Calculated properties

crystal  space group  case  method  remark  result
supported 5-atom Pd cluster on hydroxylated m-HfO₂(1̄11) bearing 2.3 terminal and 2.3 bridging OH groups per square nanometre  -  lowest heaped or upright form  r2SCAN+rVV10  -  shortest Pd-Pd internuclear distance in the cluster 2.52 Å; shortest distance to a surface O atom 2.08 Å; cluster net charge from Bader analysis 0.02 e; net Hirshfeld spin moment of the cluster 2.0 μ_B; cluster/support interaction energy with the isolated cluster kept at its adsorbed geometry (positive for attraction) 5.10 eV
sapphire (aluminum oxide)  -  N dopant on an O site adjacent to a Ge dopant on an Al site (NO–GeAl), charge +1, spin 1/2, about C1 symmetry, nucleus: Al with 5 O at 1.82 to 2.01 Å and 1 N at 2.10 Å, 2.1 Å from the atom with the most spin  DD-PBE0 on HSE06 geometries  -  e²qQ/h of ²⁷Al 3.55 MHz; integrated spin magnetization in the atom's Voronoi volume 0.014 electrons
3C-SiC (space group F-43m) with 0.926% of the Si atoms replaced by In (4.5×10²⁰ cm⁻³)  -  periodic array of neutral dopants, at the undoped r2SCAN lattice, no spin-orbit coupling  TASK on r2SCAN geometries  not checked against measurements; its carriers are neither clearly free nor bound; the valence band edge is ill-defined  In character of the majority-spin in-gap impurity band 7 %
amorphous In-Ga oxide (In:Ga = 2:1)  -  O atom (bonded to 3 In and 1 Ga; 3.49 Å from the defect) at interstitial H (charge -1; as H on metal; nearest metals In at 1.8 Å, In at 1.8 Å, Ga at 3.0 Å, Ga at 3.1 Å and In at 3.3 Å)  LAK on r2SCAN geometries  such values missed their lab check; a learned potential made the glass; usually not the lowest form at this charge  nuclear quadrupole coupling constant C_Q of ¹⁷O 2.23 MHz
ligand redistribution RhH(CO)₄(g) + Zn(C₂H₅)₂(g) → Rh(C₂H₅)(CO)₄(g) + ZnH(C₂H₅)(g)  -  -  ωB97M-V on a saddle from the learned potential OrbMol-v2  not checked against measurements; DFT didn't confirm this saddle  singlet TS electronic energy with respect to the isolated reactants 212.2 kJ mol⁻¹
α-cristobalite SiO₂(101) with 4.9 NH₂ per 100 Å²  -  etch step (*O)3Si(NH2) + H2O(g) → (*O)3Si(OH) + NH3(g) (H2O replacing NH2), 1.63 nm² cell  transition-state theory on r2SCAN+rVV10  this method missed its lab check on barriers; the surface is metastable, as it has a lower form  base-10 logarithm of the reaction rate in s⁻¹ per unoccupied site, starting from the gaseous reactant at 1 Torr and 25 °C -12.1; base-10 logarithm of the reaction rate in s⁻¹ per unoccupied site, starting from the gaseous reactant at 1 Torr and 250 °C -6.2; base-10 logarithm of the reaction rate in s⁻¹ per unoccupied site, starting from the gaseous reactant at 1 Torr and 600 °C -3.0; log10 of the rate constant in s⁻¹ for passage from the adsorbed state through the TS at 25 °C -10.6; log10 of the rate constant in s⁻¹ for passage from the adsorbed state through the TS at 250 °C -1.1; log10 of the rate constant in s⁻¹ for passage from the adsorbed state through the TS at 600 °C 4.0
bixbyite indium(III) oxide  -  In monovacancy adjacent to a Mo dopant on an In site (VIn–MoIn), on the In site with 6 O neighbours at a mean 2.19 Å and the In site with 6 O neighbours at a mean 2.19 Å, net spin 1 μB at charge +3 and 0 μB at charge +2  HISS  one charge is never the lowest (negative U); this method missed its lab check  (2+/3+) thermodynamic transition level above the valence band edge 1.92 eV; (2+/3+) thermodynamic transition level below the conduction band edge 1.63 eV
Mo  Im-3m  C-O pair (interstitial C and interstitial O), 108-site supercell, 3.79 Å apart, sharing 1 host neighbour, C beside 6 Mo, O beside 5 Mo  r2SCAN  -  change in total relaxation volume on association of the two defects -0.2 Å³; largest displacement among the host lattice atoms 0.42 Å; partial charge on carbon from Bader analysis -1.49 e; closest C-Mo contact 1.94 Å; partial charge on oxygen from Bader analysis -1.26 e; closest O-Mo contact 1.97 Å